Ga6Se3Te2S, neutral Te-on-Se antisite (site 1 of 2) in a sheet, 36-atom cell, from the pure elements by WC (remark: doubtful: it includes the strain energy of another functional's geometry) → defect formation energy 0.58 eV
In₃P₂As [P3m1], neutral In vacancy (next to 1 As and 3 P), vs. pure elements, 24 atoms/cell by PBEsol (remark: doubtful) → defect formation energy 3.76 eV
LiO (dilithium peroxide) [P-62m], neutral Li vacancy (site 2 of 2), 36-atom simulation cell, Li-rich chemical potentials by WC → defect formation energy 3.42 eV
In₃Ga₂P₃As₂ [Imm2], neutral Ga-on-P antisite (site 2 of 3), vs. pure elements, 30 atoms/cell by PBEsol (remark: doubtful: it includes the strain energy of another functional's geometry) → defect formation energy 2.27 eV
SnGeSi₂O₈ [Imm2], neutral Si vacancy (site 1 of 2), vs. pure elements, 36 atoms/cell by PBE (remark: doubtful: it includes the strain energy of another functional's geometry) → defect formation energy 13.05 eV
Ge₂SbGaTe₅ [P3m1], neutral Te-on-Ga antisite, vs. pure elements, 36 atoms/cell by LDA → defect formation energy 0.68 eV
MoWSSe3 [P3m1], neutral Se vacancy (site 3 of 3), 24-atom cell, from the pure elements by SevenNet-l3i5+D3(BJ) (machine-learned potential) → defect formation energy 2.64 eV
TaNb₄N₅ [P-6m2], neutral N vacancy (site 3 of 3), vs. pure elements, 40 atoms/cell by SevenNet-0 (machine-learned potential) → defect formation energy 3.18 eV
Mo₃ReS₈ [Pmm2], neutral S vacancy (site 4 of 4), vs. pure elements, 24 atoms/cell by rev-vdW-DF2 → defect formation energy 1.95 eV
NiSi₃P₄ [I-42m], neutral F interstitial defect, vs. pure elements, 32 atoms/cell by r2SCAN → defect formation energy -0.58 eV
Ti₂GaAs₃ [P-6m2], neutral Ti vacancy, vs. pure elements, 24 atoms/cell by MS2 (remark: doubtful: it includes the strain energy of another functional's geometry) → defect formation energy 2.43 eV
IrPt [R-3m], neutral Ir vacancy, 32-atom cell, Ir-rich by PBEsol (remark: doubtful) → defect formation energy 1.45 eV